DFT results

At the r2SCAN level, Cu<sub>2</sub>Rh<sub>3</sub>Ba (P6/mmm) shows a shear elastic modulus of 50.0 GPa, an E of 132 GPa, a ν of 0.32, a ρ of 9.14 g/cm3, a bulk modulus B of 125 GPa and an A^U of 0.12.
According to r2SCAN, SnNbTi (Cmcm) has a plasma frequency ω<sub>p</sub> of 2.44 eV, a Fermi-surface rms average of v<sub>F</sub> of 2.91 ×10⁵ m/s, a ρ<sub>0λ</sub> product of 25.5 ×10⁻¹⁶ Ω m², a minimum plasma energy ħω_p of 1.94 eV, a largest principal plasma frequency of 2.72 eV and a resistivity–mean free path product along the best axis of 19.7 ×10⁻¹⁶ Ω m².
At the r2SCAN level, the 193Ir Mössbauer spectrum of Ni2Rh3Ir (P4/mmm) shows an Ir IS vs. Ir metal of 0.67 mm/s.
According to r2SCAN, Ti<sub>3</sub>ScN<sub>4</sub> (Cmmm) has a 3d-projected local density of states at the Fermi level per eV per scandium atom of 0.23, a 3d-projected local density of states at the Fermi level per eV per titanium atom of 0.79 and a 2p-projected local density of states at the Fermi level per eV per nitrogen atom of 0.095.
At the r2SCAN level, HfLi<sub>2</sub>S<sub>3</sub> (C2/c) shows an electron DOS mass m<sub>de</sub> of 0.56 m₀, an effective density of states in the conduction band at 300 K of 1e+19 cm⁻³, an energy distance from the lowest conduction band to the next of 1.10 eV, a m<sub>h</sub> of 0.65 m₀, a hole DOS effective mass of 0.74 m₀ and a valence band effective density of states N<sub>v</sub> at 300 K of 1.6e+19 cm⁻³.
According to r2SCAN, Ga<sub>2</sub>Ru (Fddd) has an energy separation ΔE to the next valence band of 0.90 eV.
At the r2SCAN shifted to the HSE06 gap level, TlYAs<sub>2</sub>O<sub>8</sub> (I-4m2) shows a direct absorption edge (α = 1 μm⁻¹) of 3.86 eV, a calculated onset energy in excess of the band gap E<sub>g</sub> of 0.55 eV, a direct absorption edge (α = 10 μm⁻¹) of 4.30 eV, a coefficient of direct absorption for 589 nm light of 0.00 per μm and a maximum theoretical PV efficiency for a 0.5-micrometer-thick absorber (direct absorption only) of 0.2 %.
At the r2SCAN level, Ga<sub>2</sub>IrY (Cmcm) (remark: metallic, and in good metals electrons carry most of the heat) shows a Pugh's ratio B/G of 2.80, a longitudinal sound velocity v<sub>L</sub> of 4.04 km s⁻¹, a v<sub>t</sub> of 1.99 km s⁻¹, a mean acoustic wave velocity of 2.23 km s⁻¹, a characteristic Debye temperature Θ of 252 K and a κ<sub>min</sub> of 0.64 W m⁻¹ K⁻¹.
According to r2SCAN+rVV10, C<sub>10</sub>H<sub>8</sub>ClMnN<sub>3</sub>O<sub>2</sub> (P-1) has a shear elastic modulus of 4.8 GPa, an E of 12.6 GPa, a ν of 0.32, a ρ of 1.81 g/cm3, a bulk modulus B of 11.0 GPa and an A^U of 4.4.
At the r2SCAN level, Ca2Pd4Ge3Sb (P-4m2) shows a ⟨V<sub>Bader</sub>⟩(Ca) of 14.3 Å^3, a ⟨V<sub>Bader</sub>⟩(Pd) of 21.9 Å^3, a ⟨V<sub>Bader</sub>⟩(Ge) of 19.2 Å^3 and a ⟨V<sub>Bader</sub>⟩(Sb) of 24.1 Å^3.
According to r2SCAN, CoMn<sub>2</sub>V<sub>8</sub> (C2/m) has a ⟨q<sub>Bader</sub>⟩(V) of 0.40 e, a ⟨q<sub>Bader</sub>⟩(Mn) of -0.96 e and a ⟨q<sub>Bader</sub>⟩(Co) of -1.26 e.
According to r2SCAN, AlMn<sub>2</sub>Y (Pmc2<sub>1</sub>) has a total magnetic moment per atom of 0.0 μB per atom.